Simulation summary

rhombohedral Al5 Cu5 Ru2 in R3, No. 146, (0001) biaxial strain, ε = +2% / AM05 / average DOS within approximately ±0.4 eV of the Fermi level 0.447 states/eV per atom
tetragonal Mo1 O12 Re3 in P4/mmm, No. 123 / optB88-vdW / average DOS within approximately ±0.4 eV of the Fermi level 0.196 states/eV per atom